Crystal	Symmetry	System	Theory	CBM depth below vacuum [eV]
vacancy-ordered double perovskite Rb2SnBr6	Fm-3m	(111) surface, 19.1 Å film	HSE06	4.79